Computed values

When an O atom (bonded to 2 In and 1 Ga at 1.85 to 2.13 Å) in amorphous In-Ga-Zn oxide (In:Ga:Zn = 3:1:1) (defect-free, quenched sample 5) is calculated with HSE06 on r²SCAN geometries (remark: such values missed their lab check; a learned potential made the glass; the sign means little, as η is near 1), the quadrupole coupling C_Q of ¹⁷O is 3.76 MHz.